Simulation summary

O3PdSr in Cmcm, no. 63 | r2SCAN+rVV10 | density 6.63 g/cm³ | energy above the lowest-energy combination of other phases 20 meV atom⁻¹ | cohesive energy Ec 4.66 eV/atom
B3GaHf3Pb2 in P321, no. 150 | PBEsol | density 11.99 g/cm³ | energy above the lowest-energy combination of other phases 103 meV atom⁻¹ | density of states at the Fermi level 0.24 per eV per atom
Ti3Mn2Si3 in P63/mcm | r2SCAN | density 5.14 g/cm³ | energy above the lowest-energy combination of other phases 44 meV atom⁻¹ | cohesive energy Ec 4.97 eV/atom | density of states at the Fermi level 0.58 per eV per atom
NaLaTi2O6 in Pmc21 | r2SCAN | density 5.06 g/cm³ | energy above the lowest-energy combination of other phases -23 meV atom⁻¹ | cohesive energy Ec 6.48 eV/atom